PBEsol+DMFT at 600 K, paramagnetic gives orthorhombic BaLaTiNbO6 (#43) (double counting: following, bands: pbesol, kelvin: 600) a DMFT spectral gap in the paramagnetic state of 0.0 eV, a DMFT mass renormalization of 1.34, a linear specific-heat coefficient γ (DMFT, per f.u.) of 13.6 mJ/(mol K²), a largest long-time local moment (z component, paramagnetic DMFT) of 0.32 μB and a largest equal-time local moment along one axis in DMFT of 1.55 μB.
r2SCAN+DMFT at 600 K with a fixed double counting, paramagnetic gives cubic FeRh3Al4 (#229) (double counting: fixed, bands: r2scan, kelvin: 600) a DMFT spectral gap in the paramagnetic state of 0.0 eV, a DMFT mass renormalization of 1.18, a linear specific-heat coefficient γ (DMFT, per f.u.) of 5.3 mJ/(mol K²), a largest long-time local moment (z component, paramagnetic DMFT) of 0.07 μB and a largest equal-time local moment along one axis in DMFT of 1.57 μB.
r2SCAN+DMFT at 600 K with a fixed double counting, paramagnetic gives rhombohedral Fe3RhGe4 (#146) (double counting: fixed, bands: r2scan, kelvin: 600) a DMFT spectral gap in the paramagnetic state of 0.0 eV, a largest long-time local moment (z component, paramagnetic DMFT) of 0.84 μB and a largest equal-time local moment along one axis in DMFT of 1.89 μB.
r2SCAN+DMFT at 600 K, paramagnetic gives orthorhombic SrCoN (#57) (double counting: following, bands: r2scan, kelvin: 600) a DMFT spectral gap in the paramagnetic state of 0.0 eV, a largest long-time local moment (z component, paramagnetic DMFT) of 0.35 μB and a largest equal-time local moment along one axis in DMFT of 1.46 μB.
r2SCAN+DMFT at 600 K with J = 0.9 eV and a fixed double counting, paramagnetic predicts that Ti3Mo2Mn4Al3C6 (Cmcm) (j: 0.9, double counting: fixed, bands: r2scan, kelvin: 600) has a DMFT spectral gap in the paramagnetic state of 0.0 eV, a largest long-time local moment (z component, paramagnetic DMFT) of 0.99 μB and a largest equal-time local moment along one axis in DMFT of 2.22 μB.
PBEsol+DMFT at 600 K with a fixed double counting, paramagnetic gives orthorhombic V9InSn2 (#63) a DMFT spectral gap in the paramagnetic state of 0.0 eV, a DMFT mass renormalization of 1.46, a linear specific-heat coefficient γ (DMFT, per f.u.) of 43.4 mJ/(mol K²), a largest equal-time local moment along one axis in DMFT of 1.98 μB and a largest long-time local moment (z component, paramagnetic DMFT) of 0.43 μB.
PBEsol+DMFT at 600 K with a fixed double counting, paramagnetic gives orthorhombic Nb4V2Si5 (#72) a DMFT spectral gap in the paramagnetic state of 0.0 eV, a DMFT mass renormalization of 1.20, a linear specific-heat coefficient γ (DMFT, per f.u.) of 19.0 mJ/(mol K²), a largest equal-time local moment along one axis in DMFT of 1.84 μB and a largest long-time local moment (z component, paramagnetic DMFT) of 0.20 μB.
PBEsol+DMFT at 600 K with a fixed double counting, paramagnetic gives monoclinic LuScCr4Si4 (#11) a DMFT spectral gap in the paramagnetic state of 0.0 eV, a DMFT mass renormalization of 3.04, a linear specific-heat coefficient γ (DMFT, per f.u.) of 86.1 mJ/(mol K²), an equal-time local moment from DMFT of 2.74 μB and a long-lived local magnetic moment (DMFT) of 1.88 μB.
PBEsol+DMFT at 600 K with J = 0.3 eV, paramagnetic gives monoclinic LiCo2O4 (#15) (j: 0.3, double counting: following, bands: pbesol, kelvin: 600) (remark: probably too wide) a DMFT spectral gap in the paramagnetic state of 0.6 eV.
PBEsol+DMFT at 600 K with a fixed double counting, paramagnetic gives tetragonal YFeC (#131) (double counting: fixed, bands: pbesol, kelvin: 600) a DMFT spectral gap in the paramagnetic state of 0.0 eV, a DMFT mass renormalization of 3.80, a linear specific-heat coefficient γ (DMFT, per f.u.) of 31.3 mJ/(mol K²), a largest long-time local moment (z component, paramagnetic DMFT) of 1.50 μB and a largest equal-time local moment along one axis in DMFT of 2.14 μB.
r2SCAN+DMFT at 600 K with a fixed double counting, paramagnetic predicts that tetragonal NiPd6TlH2 (#123) (double counting: fixed, bands: r2scan, kelvin: 600) has a DMFT spectral gap in the paramagnetic state of 0.0 eV, a largest long-time local moment (z component, paramagnetic DMFT) of 0.75 μB and a largest equal-time local moment along one axis in DMFT of 1.06 μB.
PBEsol+DMFT at 600 K with a fixed double counting, paramagnetic predicts that hexagonal Nb12Mn12Ge3Si5B4 (#174) (double counting: fixed, bands: pbesol, kelvin: 600) has a DMFT spectral gap in the paramagnetic state of 0.0 eV, a DMFT mass renormalization of 2.17, a linear specific-heat coefficient γ (DMFT, per f.u.) of 113.3 mJ/(mol K²), a largest long-time local moment (z component, paramagnetic DMFT) of 1.02 μB and a largest equal-time local moment along one axis in DMFT of 2.29 μB.